First-principles data

According to SevenNet-l3i5 (machine-learned potential), ordered In<sub>0.2</sub>Ga<sub>0.8</sub>N (No. 44) (remark: without LO-TO splitting) has a highest phonon wavenumber at q = 0 (without LO–TO splitting) of 639 cm⁻¹.